ordered In$_{0.25}$Ga$_{0.75}$As in Pmm2, under biaxial strain of -1% in the (010) plane
functional: DFT (LDA)
energy relative to the unstrained structure: 2.130 meV/atom
average in-plane stress (tensile positive): -1.472 GPa

TiSi6C7 in R3m
functional: PET-OMAD-S (machine-learned potential)
formation enthalpy: -0.21 eV/atom

Mg$_2$Y$_3$Sc in P4/mmm
functional: hybrid DFT (HSE06)
average volume per atom: 28.5 Å³/atom

V$_2$Zn$_5$In in C222
functional: DFT-PBEsol
lowest optical-branch frequency at the BZ center (negative for an imaginary mode): 63.96 cm⁻¹